DFT results

hydroxylated monoclinic HfO2 (-111) facet with 2.3 terminal OH and 2.3 μ-OH groups per nm², surface Hf atom (bonded to 6 O, and to O of the adsorbate; 1.8 Å below the adsorbate-free surface's top heavy atom) beside intact adsorbed SiMe3(OH), at a coverage of 0.76/nm² by r2SCAN ΔSCF on r2SCAN+rVV10 geometries (remark: its lab check passed, but had no case like this; less sure for a transition metal in a compound) -> Hf 4f7/2 relative binding energy (substrate line set to zero) 0.19 eV, initial-state contribution to the substrate-referenced hafnium 4f7/2 binding-energy shift 0.13 eV, final-state (screening) contribution to the Hf 4f7/2 binding energy shift from the substrate line 0.06 eV